Computed values

GGA-PBEsol run on BaSr2CaMg4Co4Cd8 (I4/mmm) finished: V/N = 24 Å³ per atom
BLYP run on Pd₂BiTe (P-6m2) finished: V/N = 25 Å³ per atom